{"formula": "AgCo", "sg": "P4/mmm, no. 123", "xc": "RPBE", "calculated band gap [eV]": 0.00}
{"formula": "ordered MgS0.6Se0.4", "sg": "Cm, no. 8", "xc": "DFT-PBEsol", "calculated band gap [eV]": 2.72}
{"formula": "Sn2SO", "case": "sheet", "xc": "DFT-PBEsol", "calculated band gap [eV]": 1.44}
{"formula": "Zn5SSe2Te2", "sg": "R3m, no. 160", "xc": "DFT (LDA)", "calculated band gap [eV]": 0.20}